Within PET-MAD-S 1.6 (machine-learned potential), Nb3WSe8 [Cm] (remark: doubtful: it includes the strain energy of another functional's geometry) is found to have a formation energy of -0.90 eV per atom. Within r²SCAN-L, Ag4SnSb [P4/mmm] (remark: doubtful: it includes the strain energy of another functional's geometry) is found to have a formation energy of 0.10 eV per atom. An atomically thin sheet of TaW2SnS8 [Cm] (1 monolayer) was studied in mBEEF (remark: doubtful: it includes the strain energy of another functional's geometry), where its formation energy equals -0.59 eV per atom. ZrNiAuAl [P-3m1] was studied in r²SCAN+rVV10, where its formation energy equals -0.63 eV per atom. Nb3Ta2N5 [Cm] was studied in MACE-MPA-0 (machine-learned potential), where its formation energy equals -1.09 eV per atom. Within DFT (PBEsol), Sr4Pd3AuZn4 [Pm] is found to have a formation energy of -0.53 eV per atom. HfMo2Ti2S5Se5 [Cm] was studied in BEEF-vdW (remark: doubtful: it includes the strain energy of another functional's geometry), where its formation energy equals -0.93 eV per atom. Within SevenNet-0+D3(BJ) (machine-learned potential), Al2BP3 [Imm2] is found to have a formation energy of -0.38 eV per atom. Within hybrid DFT (HSE06), Sc2Pd [Fd-3m] (remark: doubtful: it includes the strain energy of another functional's geometry) is found to have a formation energy of -0.79 eV per atom. Within DFT (LDA), Pb7Se6Te [C2/m] (remark: doubtful: it includes the strain energy of another functional's geometry) is found to have a formation energy of -0.56 eV per atom. CsBrClF [P63mc] was studied in WC (remark: doubtful: it includes the strain energy of another functional's geometry), where its formation energy equals -1.50 eV per atom. Within DFT (PBEsol), ordered In0.8Al0.2Sb [I-4m2] is found to have a formation energy of -0.07 eV per atom. Within vdW-DF-cx, Sc3CoAu2 [P4/mmm] (remark: doubtful: it includes the strain energy of another functional's geometry) is found to have a formation energy of -0.67 eV per atom. Within MACE-MPA-0 (machine-learned potential), Hf3TiNb2CoSb2 [Amm2] is found to have a formation energy of -0.36 eV per atom. SrAgAuSiTe3Se [P1] was studied in SCAN (remark: doubtful: it includes the strain energy of another functional's geometry), where its formation energy equals -0.60 eV per atom. Within rVV10, HfTi2Se6 [P-31m] is found to have a formation energy of -1.14 eV per atom.